Formula & Symmetry & System & Method & Remark & Result \\
\hline
cubic Ir & No. 225 & free-standing 0.89 nm thick (111) film, 4 ML thick & r2SCAN meta-GGA & not checked against measurements & E − E$_{bulk}$ per atom at 0 K 0.495 eV atom⁻¹; surface excess energy based on nominal area at 0 K 2.47 J/m^2 \\
4H-SiC & - & Ag atom occupying a Si lattice site ($\mathrm{Ag_{Si}}$), at the h site of Si, total magnetic moment 3 μ_B for q = 0 and 2 μ_B for q = -1 & r2SCAN + one-dimensional multiphonon theory with HSE06 coupling & the spin is unsure; from an extrapolated curve; other routes probably dominate; such values missed their lab check badly, and real capture can be far faster & electron trapping cross-section at 300 K, direct multiphonon mechanism, trap charge 0 before capture 5.2e-22 cm² \\
amorphous multicomponent oxide with In, Ga and Zn cations in a mole ratio of 2:1:1 & - & Ga atom (bonded to 4 O at 1.82 to 1.88 Å), defect-free quenched configuration #4 & r2SCAN with semicore states & such values missed their lab check; a learned potential made the glass & nuclear quadrupole coupling constant C_Q of ⁷¹Ga 6.3 MHz \\
P21/c monoclinic phase of HfO$_{2}$ with Dy dopants at 18.8% of cation sites and charge-neutralizing O vacancies at 4.69% of sites & - & fully relaxed Hf$_{26}$Dy$_{6}$O$_{61}$ supercell, one special quasi-random structure & HSE06 hybrid DFT & not checked against measurements & average high-frequency dielectric constant ε$_{∞}$ 4.12 \\
Ti(NH$_{2}$)Br$_{3}$* → TiBr$_{3}$* + NH$_{2}$* on N/Ti-terminated TiN(100) & - & - & r2SCAN+rVV10//rev-vdW-DF2 & the same calculation in rev-vdW-DF2 missed its lab check & intrinsic activation energy of the surface step, from the adsorbed reactant 1.74 eV \\
reaction MoCl* → Mo* + Cl* on Mo/Si-terminated tetragonal MoSi2(110) & - & - & RPBE//rev-vdW-DF2 & this method puts whole depositions too far uphill & ΔE of reaction with adsorbates at infinite separation 0.89 eV \\
formation of Si(CH$_{3}$)$_{3}$ and SiH$_{3}$Cl from SiCl(CH$_{3}$)$_{3}$ and SiH$_{3}$ via gas-phase abstraction & - & - & PBE0-D3(BJ)//ωB97X-D3(BJ) & - & H(products) − H(reactants) at 298 K 37.1 kJ mol⁻¹ \\
model native oxide of Mo: a-MoO$_{3}$, 4.1 OH nm⁻² & - & reaction O-H* + Hf(NO3)4 → O-Hf(NO3)3* + HNO3, simulation cell cross-section 1.46 nm² & optB88-vdW//r2SCAN+rVV10 & r2SCAN+rVV10 missed its lab check on barriers; one patch of a glass that a learned potential made & ΔE‡ (from the adsorbed state) 0.56 eV; apparent barrier (transition state vs. separated reactants) -0.81 eV \\
ZB GaAs & - & N atom occupying an As lattice site next to an As monovacancy ($\mathrm{N_{As}}$–$\mathrm{V_{As}}$), 0 charge state, S = 1/2, symmetry close to C1 & DD-PBE0 on HSE06 geometries & this charge is never the stable one & total spin population on the As atoms 0.32 electrons; total spin population on the Ga atoms 0.61 electrons; total spin population on the N atoms 0.08 electrons \\
otherwise clean Si(001)-2×1, with one As atom in the nearest like top site that isn't bonded to the site & - & reaction H* + H* → H2(g) (recombinative desorption) at the two atoms of one dimer (Si-H and Si-H), 2.36 nm² cell & HSE06-D3(BJ)//r2SCAN+rVV10 & not checked against measurements & energy of reaction to the separated products 2.10 eV; energy of reaction to the adsorbed products (desorption not included) 2.01 eV; E$_{des}$ of the gaseous product 0.09 eV \\
HCl attack on an In(OH)$_{2}$(H$_{2}$O)-OIn(OH)$_{2}$(H$_{2}$O) cluster representing In$_{2}$O$_{3}$ with In–O bond rupture in aqueous medium & - & 1 M pre-complexed etchant, +3 explicit H2O, new metal-ligand bond forms first & LC-ωPBE-D3(BJ)/SMD//B3LYP-D4 & this method missed its lab check; the change with temperature is unreliable; the metal has fewer neighbors than in many solids, so may react far more easily than its film; the metal may hold too few waters; ωB97M-V's barriers on metals are below measured ones; forms with a further bridge, which can be much lower, were left out & per-bond log10 TST rate (rate in s⁻¹) for 1 M preassociated etchant at T = 80 °C 8.2 \\
Mo(110) with its terrace covered by 0.9 F per nm² & - & etch step *MoF4 + *F → MoF5(g) (the Mo is an adatom, and takes F from the terrace), 1.12 nm^2 surface supercell & r2SCAN+rVV10 & not checked against measurements; the open-shell product is less sure & E$_{rxn}$ to the isolated products 5.19 eV; desorption energy (E$_{des}$) of the gas-phase product 4.23 eV; desorption energy of the gas-phase product from its most stable adsorbed configuration found 4.52 eV \\
the gas-phase dissociative ionization e⁻ + GaHFCl → GaHF + Cl⁺ + 2 e⁻ & - & - & ωB97M-V//ωB97X-D3(BJ) & not checked against measurements & 0 K thermochemical limit for the reaction 17.31 eV \\
wurtzite ZnO & P63mc & Ag on Zn's site, charge +1, spin 1, about Cs symmetry, nucleus: Ag with 4 O at 2.08 to 2.13 Å, part of the defect and with the most spin & PBEsol on HSE06 geometries & - & net unpaired spin inside the atomic Voronoi polyhedron 0.493 electrons \\
interstitial molecular O$_{2}$ in amorphous In-Ga-Zn-O with In:Ga:Zn of 2:3:1 & - & E$_{F}$ = E$_{CBM}$, with respect to O$_{2}$(g), site bordering a void, geometry at charge 0: spin-triplet O$_{2}$, both O atoms without metal bonds & HISS & a learned potential made the glass; not checked against measurements, and a related check on crystals missed; without dispersion; one site in one model; includes a lasting rearrangement of the glass & E$_{f}$ (q = -2) -1.38 eV \\
c-BP & - & Sn atom occupying a P lattice site ($\mathrm{Sn_{P}}$), q = -1, defect density 1×10²⁰ cm⁻³, without phonon-carrier scattering & PBEsol (partly with r2SCAN force constants) + T-matrix and Boltzmann transport & the same calculation in r2SCAN missed its lab check on dopants that give free carriers & mode-averaged phonon scattering rate at 1.5 THz due solely to defect-induced mass disorder 0.36 ns⁻¹; mode-averaged phonon scattering rate at 2 THz due solely to defect-induced mass disorder 1.4 ns⁻¹; mode-averaged phonon scattering rate at 3 THz due solely to defect-induced mass disorder 13 ns⁻¹; mode-averaged phonon scattering rate at 4 THz due solely to defect-induced mass disorder 130 ns⁻¹; mode-averaged phonon scattering rate at 6 THz due solely to defect-induced mass disorder 120 ns⁻¹; mode-averaged phonon scattering rate at 8 THz due solely to defect-induced mass disorder 72 ns⁻¹ \\